{"compound": "unsupported 6-cation-layer Hf0.5Zr0.5O2 (100) slab cleaved from the antipolar Pbca phase", "system": "indices based on a 10.0 × 5.2 × 5.1 Å unit cell, alternating Hf/Zr layers, 1 NH substituted for O per 27 Å² on each side", "method": "one-shot HSE06 on r2SCAN+rVV10 orbitals and geometries", "remark": "not checked against measurements; sensitive to the arrangement of H; the k-mesh can miss a band edge", "electron affinity (from the bulk band edge, mean of both faces) [eV]": 2.05}
{"compound": "Pbcn HfO2 (110) slab in vacuum (2 cation layers)", "system": "indices based on a 4.9 × 5.7 × 5.2 Å unit cell, bare surfaces", "method": "HSE06 on r2SCAN+rVV10 geometries", "remark": "not checked against measurements; the k-mesh can miss a band edge", "electron affinity (from the bulk band edge, mean of both faces) [eV]": 1.36}
{"compound": "Pbcn ZrO2 (111) slab in vacuum (5 cation layers)", "system": "hkl in the 5.0 × 5.6 × 5.2 Å cell setting, 2 H2O/48 Å² adsorbed on each face", "method": "one-shot HSE06 on r2SCAN+rVV10 orbitals and geometries", "remark": "not checked against measurements; the Pbcn crystal isn't quite a minimum; it may have no barrier to the lower form; sensitive to the arrangement of H; only metastable; the k-mesh can miss a band edge", "electron affinity (from the bulk band edge, mean of both faces) [eV]": 2.02}